W (Pm-3n, #223), (311) face, 3.6 Å thick film by DFT-r2SCAN → work function 4.64 eV; vs experiment: W (bcc, Im-3m): work function = 4.5 eV (single crystal, (311) face, probe-hole field emission microscopy)
Th2Pd2In (P4/mbm), (100) surface, 15.6 Å film by DFT-HSE06 → work function 3.17 eV
Ru2SnU2 (P4/mbm, #127), (100) face, 7.5 Å thick film by PBEsol+SOC → work function 3.38 eV
SrMnIrP2 (I-4m2), (100) surface, 3.9 Å film by r2SCAN+SOC → work function 4.48 eV
Ti3Co2Cu (P-3m1), (10-10) surface, 7.2 Å film by BEEF-vdW → work function 3.93 eV
Al5Cu4Rh, (110)-cut slab, ≈9-Å-thick layer, film plane {310} in the underlying cubic frame, outermost Cu exchanged for Co by AM05 → work function 3.91 eV
ordered ScAs0.5Sb0.5 (R-3m, #166), (11-20) face, 7.9 Å thick film by DFT-PBEsol → work function 4.20 eV
BiLaTeY (R3m, #160), (11-20) face, 9.0 Å thick film by SCAN+rVV10 → work function 3.31 eV
Ag2F8GaNi (Cmmm, #65), (010) face, 3.7 Å thick film by r2SCAN+rVV10 → work function 7.39 eV
MgY2Se3 (I4/mmm), (001) surface, 8.6 Å film by DFT-r2SCAN → work function 2.10 eV
CuFe2Ni3 (P4/mmm, #123), (110) face, 5.3 Å thick film by DFT-r2SCAN → work function 4.64 eV
PdPtSe2Te2 (Pc, #7), (010) face, 13.0 Å thick film by DFT-HSE06 (remark: doubtful) → work function 4.51 eV
ScPtAg (P4/nmm), (100) surface, 8.7 Å film by DFT-PBEsol → work function 3.86 eV
Bi6LaY5 (C2/m, #12), (010) face, 20.0 Å thick film by DFT-HSE06 → work function 3.93 eV
AgPdY2 (P4/mmm, #123), (110) face, 9.9 Å thick film by DFT-PBEsol → work function 3.23 eV
SrPdSb (P63/mmc), (11-20) surface, 11.2 Å film by HISS → work function 4.16 eV
Se4SnZr (Pmn21, #31), free-standing 2D crystal, N = 2 layers by r2SCAN+D3(BJ) → work function 6.15 eV
quaternary Heusler MnRhCoSn (F-43m), (110) surface, 4.3 Å film by DFT-PBEsol → work function 4.54 eV
Co2Mo (Cmcm, #63), (001) face, 10.2 Å thick film by DFT-HSE06 (remark: doubtful) → work function 4.72 eV
Al12Co (Im-3, #204), (001) face, 7.4 Å thick film by DFT-HSE06 → work function 4.03 eV
Bi3Te4, substitutional I impurity at the Te site (6-fold site) in a sheet, 25% I substitution by DFT-r2SCAN (remark: doubtful) → work function 4.43 eV
La3IrPt (C2/m), (110) surface, 8.2 Å film by DFT-r2SCAN → work function 2.78 eV
AlFe3Ga (R-3m, #166), (10-11) face, 16.7 Å thick film by DFT-r2SCAN (remark: doubtful) → work function 4.34 eV
Ni5Ti (Cmmm, #65), (010) face, 5.3 Å thick film by DFT-r2SCAN → work function 4.51 eV